First-principles data

At the r²SCAN level, the (210) ClNa3O surface (Pm-3m) (top layer a half layer of NaCl, then Na2O) shows an outward relaxation of surface Na atoms relative to the slab center of -0.23 angstrom and an outward relaxation of surface Cl atoms relative to the slab center of -0.28 angstrom.
According to r²SCAN, the (010) Sc7Si2Te2 surface (Imm2) (top layer ScTe2, then Sc and, on the other side, top layer Sc, then Sc and Sc) has a surface energy γ̄ (mean of top and bottom surfaces) of 0.82 J/m^2 and a directionally averaged mean tensile surface stress f of 1.0 N/m.
At the RPA+ on HSE06's orbitals level, interstitial Fe diffusion in monoclinic zirconium oxide (q=0, unpaired electrons: 2) (remark: this method missed its lab check) shows an E_mig (within the (1 0 0) plane) of 2.28 eV.
At the r²SCAN+rVV10 level, the (010) surface of C14H16CdN2O6S (C2/c) (ending in 2 H (out of H2S) over 2 C (out of C6H4O4), 2 H, half a plane of C, 2 H, C4H4O4 (out of C6H4O4), S (out of H2S) and C2N2) shows an outward relaxation of surface H atoms relative to the slab center of -0.04 angstrom.
According to HSE06, Cr_Mg in MgO4Zn3 (Pmn21) (remark: further charges may be stable) has an E(2+/1+) - E_VBM of 1.63 eV and an E_CBM - E(2+/1+) of 1.57 eV.
According to r²SCAN, La6MoO12 (R-3) has a volume of 16 Å3/atom.
According to DD-RSH-CAM, Vac_Cd in CdSTe4Zn4 (Imm2) has an E(1-/2-) - E_VBM of 0.78 eV and an E_CBM - E(1-/2-) of 1.65 eV.
According to DD-RSH-CAM, F_S in ZnS (zinc(II) sulfide) (P3m1) (site 1a at 0 0 0.34) has an E(1+/1-) - E_VBM of 3.09 eV and an E_CBM - E(1+/1-) of 1.01 eV.
At the RPA+ on HSE06's orbitals level, interstitial Ca diffusion in zinc-blende boron arsenide (q=+2) (remark: this method missed its lab check) shows a three-dimensional diffusion barrier of 2.38 eV.
According to r²SCAN, the (110) surface of V2MoFe (Fm-3m) (ending in V2MoFe over V2MoFe) has a vacuum work function of 4.6 eV.
At the r²SCAN level, the (001) Ge6La4Mg7 surface (C2/m) (top layer LaMg, then Ge) shows a vacuum work function of 2.5 eV.
At the r²SCAN level, a chemically disordered alloy of CdSiAsP (I-42d) shows an average Cd–As nearest-neighbor distance of 2.64 angstrom, an average Cd–P nearest-neighbor distance of 2.58 angstrom, an average Si–As nearest-neighbor distance of 2.35 angstrom and an average Si–P nearest-neighbor distance of 2.27 angstrom.